DFT results

When Cs2PoSe3 [Cm] (wavelength: 2090) is calculated with crystal optics for second-harmonic generation (r2SCAN+rVV10's bands, shifted to HSE06's gap), the SHG walk-off angle (best PM direction, 2090 nm fundamental) is 9.6 degrees, the birefringence (λ = 2090 nm) is 0.608 and the shortest phase-matching SHG output wavelength is 541 nm.